{"formula": "rhombohedral Ir6Pt", "sg": "R-3m, #166", "case": "-0.5% [0001] uniaxial strain", "xc": "PBE", "D(E) averaged from about 0.2 eV below to about 0.2 eV above EF [states/eV per atom]": 1.085, "ΔE vs. the undeformed cell [meV per atom]": 0.601, "uniaxial stress (+ tensile, − compressive) [GPa]": -2.650}
{"formula": "trigonal HgAs2O6", "sg": "P-31m, #162", "xc": "HSE06@PBE", "calculated direct gap Eg,dir [eV]": 3.257}
{"formula": "monoclinic Hf2Sn2S7Se", "sg": "Cm, #8", "case": "+2% [001] uniaxial strain", "xc": "PBEsol", "ΔE vs. the undeformed cell [meV per atom]": 1.595, "uniaxial stress (+ tensile, − compressive) [GPa]": 1.158}
{"formula": "trigonal CuInO2", "sg": "P3m1, #156", "case": "+1% [0001] uniaxial strain", "xc": "PBE+D3(BJ)", "D(E) averaged from about 0.2 eV below to about 0.2 eV above EF [states/eV per atom]": 0.446, "mean magnitude of the group velocity on the Fermi surface [10⁵ m/s]": 1.834, "ΔE vs. the undeformed cell [meV per atom]": 0.337, "uniaxial stress (+ tensile, − compressive) [GPa]": 0.714}
{"formula": "monoclinic KH2PO3S", "sg": "Cm, #8", "case": "biaxial ε∥ = -0.5%, (010) plane", "xc": "PBEsol", "reciprocal of the direction-averaged inverse hole effective mass [m0]": 6.721, "ΔE vs. the undeformed cell [meV per atom]": 0.204, "average in-plane stress (σxx + σyy)/2 (tensile > 0) [GPa]": -0.211}
{"formula": "ReTe2", "case": "sheet", "xc": "PBE", "D(E) averaged from about 0.2 eV below to about 0.2 eV above EF [states/eV per atom]": 0.717}
{"formula": "orthorhombic GaAl", "sg": "Cmmm, #65", "xc": "LDA", "formation energy per atom [eV/atom]": 0.07}
{"formula": "ZrSn3S6Te2", "sg": "Cm", "case": "+2.4% biaxial strain in the (001) plane", "xc": "PET-OMAD-S (machine-learned potential)", "average volume per atom [Å³ per atom]": 26.4}